DFT results

compound & space group & case & method & remark & result & experiment \\
\hline
manganese phosphorus triselenide & - & 2D sheet & optB86b-vdW & not the ground state & work function 4.88 eV & - \\
ZrO2 & Pca21 & - & DFT-PBEsol & - & density 6.118 g/cm³ & ZrO2 (phase not stated): density 6.1 g/cm³ (ceramic, approximate value) \\
Mn3Co4 & R-3m & - & DFT (LDA) & - & density of states within about 0.2 eV of the Fermi level 1.557 states/eV per atom & - \\
Ti2ZrBa3O9 & Pmm2, No. 25 & +1.2% (001) biaxial strain & DFT-r2SCAN & - & mean electron effective mass 0.84 electron masses & - \\